Relaxed structures from a DFT study of the aqueous cleavage of the Si-N bond of Si(NH2)3-NH2 (a cluster model of silicon nitride) by OH⁻; 2 further explicit waters

They can include metastable forms and fragments. Learned potentials proposed many of the starting structures.

The reactants' complex (13 H, 4 N, 3 O and 1 Si atoms, charge -1, singlet), relaxed in B3LYP-D4 in a continuum of water:
21
pbc="F F F"
N 0.152 -1.284 -1.022
Si -1.069 -0.63 -0.006
N -2.523 -1.314 -0.613
N -1.328 1.083 0.008
N -0.471 -0.958 1.59
O 0.913 2.244 -1.503
O 2.99 0.993 -0.507
O 2.04 0.517 1.893
H 1.125 -1.053 -0.828
H -0.005 -1.31 -2.027
H -2.565 -2.303 -0.849
H -3.425 -0.985 -0.275
H -2.142 1.466 -0.471
H -1.153 1.602 0.867
H -1.016 -0.611 2.379
H -0.174 -1.914 1.787
H 0.147 1.853 -1.025
H 1.719 1.739 -1.141
H 3.188 0.176 -0.987
H 2.4 0.664 0.954
H 1.196 0.025 1.775

The products' complex (13 H, 4 N, 3 O and 1 Si atoms, charge -1, singlet), relaxed in B3LYP-D4 in a continuum of water:
21
pbc="F F F"
N -2.83 0.852 0.331
Si -1.145 0.513 0.047
N -0.45 2.102 -0.05
N -0.745 -0.133 -1.545
N 2.383 -0.045 1.089
O -0.619 -0.52 1.148
O 2.094 0.027 -1.697
O 0.246 -2.846 0.411
H -3.422 0.075 0.62
H -3.334 1.429 -0.341
H 0.524 2.184 -0.334
H -0.639 2.754 0.709
H -1.136 0.374 -2.34
H -0.952 -1.124 -1.675
H 2.888 -0.819 1.525
H 2.659 0.805 1.584
H 1.376 -0.193 1.261
H 2.306 0.012 -0.723
H 1.101 -0.033 -1.708
H -0.109 -1.933 0.701
H -0.197 -3.482 0.99

An intermediate (13 H, 4 N, 3 O and 1 Si atoms, charge -1, singlet), relaxed in B3LYP-D4 in a continuum of water:
21
pbc="F F F"
N 0.736 0.665 -1.398
Si 0.85 -0.368 0.026
N 1.958 -1.734 0.123
N -0.56 -1.416 -0.649
N -0.158 0.036 1.461
O 2.2 0.664 0.694
O -2.794 0.103 -0.855
O -1.657 2.216 0.818
H -0.124 0.697 -1.938
H 1.222 1.556 -1.436
H 2.957 -1.574 0.233
H 1.783 -2.567 -0.43
H -0.757 -2.228 -0.059
H -0.342 -1.803 -1.57
H 0.366 0.222 2.315
H -0.902 -0.625 1.684
H 1.912 1.575 0.837
H -2.546 0.895 -0.339
H -1.962 -0.492 -0.787
H -1.13 2.741 0.198
H -1.052 1.438 1.072

An intermediate (13 H, 4 N, 3 O and 1 Si atoms, charge -1, singlet), relaxed in B3LYP-D4 in a continuum of water:
21
pbc="F F F"
N -0.93 -2.05 1.15
Si -0.824 -0.661 0.095
N 0.082 -0.729 -1.422
N -1.373 0.886 0.7
N 0.958 -0.233 1.017
O -2.332 -1.011 -0.742
O 1.984 2.305 0.313
O 0.841 1.959 -2.026
H -0.143 -2.4 1.688
H -1.555 -2.809 0.893
H 1.034 -1.09 -1.388
H -0.406 -1.188 -2.19
H 0.507 1.035 -1.901
H -2.165 1.323 0.237
H 1.666 -0.954 0.85
H 0.838 -0.188 2.032
H -3.107 -0.953 -0.168
H 2.95 2.335 0.267
H 1.38 0.688 0.726
H 1.319 2.137 -1.148
H -0.721 1.598 1.017
